Simulation summary

Task: estimate the r2SCAN+SOC result for SrAuP (I-4m2, No. 119).
Answer: DOS within ~0.2 eV of EF 0.153 states/eV per atom